Computed values

Task: estimate the r²SCAN+SOC result for CsRbBr4 (C2/m).
Answer: calculated band gap 2.14 eV

Task: estimate the LDA result for AuSiAs (R3m) (remark: doubtful: it includes the strain energy of another functional's geometry).
Answer: formation energy 0.02 eV per atom

Q: What does PBEsol give for ZnPbSn2Te4 (P2/m)?
A: The formation energy is -0.24 eV per atom.

Task: estimate the HSE06 result for YN (yttrium nitride) (P63/mmc).
Answer: calculated band gap 1.68 eV
When YN (Fm-3m) is measured, the band gap is 1.5 eV.

Task: estimate the rVV10 result for ZnBiBr (Cmcm) (cell parameters taken from ZnBiI) (remark: without LO-TO splitting).
Answer: highest zone-center phonon 166 cm⁻¹

Task: estimate the PBEsol result for CdSbO2I (P21/m).
Answer: volume 20.4 Å³ per atom

Task: estimate the SCAN+rVV10 result for AgGaGeSe4 (I-4).
Answer: hole mass (harmonic mean over directions) 0.311 m_e

Task: estimate the PBEsol on HSE06 bands with spin–orbit coupling result for TiSi3C4 (Amm2) (ε_[010] = +1.5%, uniaxial).
Answer: electron mobility at 300 K (mean over directions) 625.3 cm²/(V s) and electron mobility at 300 K (along the stress) 462.5 cm²/(V s)

Task: estimate the SevenNet-0 (machine-learned potential) result for Nb3VSi2C2 (P3m1).
Answer: volume 13.6 Å³ per atom

Q: What does r2SCAN give for Ba3NF3 (P21/m)?
A: The volume is 22.8 Å³ per atom.

Task: estimate the r2SCAN result for SnGeC2 (Cmmm).
Answer: highest zone-centre vibration of the computed cell 778.6 cm⁻¹ and energy of mixing from GeC and SnC in the P42/mnm structure 40.85 meV/atom

Q: What does r2SCAN give for SrO2 (strontium peroxide) (Cmcm)?
A: The lowest optical phonon at the zone centre (negative if imaginary) is 94.40 cm⁻¹, the mean electronic relative permittivity is 2.664 and the long-wavelength refractive index (mean over directions) is 1.632.